MnCdTe$_{2}$ (space group #115) / RPA@PBEsol (remark: doubtful: it includes the strain energy of another functional's geometry) / formation energy referenced to the F$\bar{4}$3m phases of CdTe and MnTe: -6.278 meV/atom